Crystal & Space group & Functional & Remark & Mixing energy relative to HfN and TiN in the Fm-3m structure [meV per atom] \\
\hline
HfTi$_2$N$_3$ & Immm & r2SCAN & doubtful: it includes the strain energy of another functional's geometry & 10.68 \\